{"compound": "intermetallic Sc₂Rh₄ZnIn", "space_group": "R3̄m, No. 166", "method": "PBEsol", "lowest Γ-point phonon frequency excluding acoustic modes (imaginary reported as negative) [cm⁻¹]": 106.5}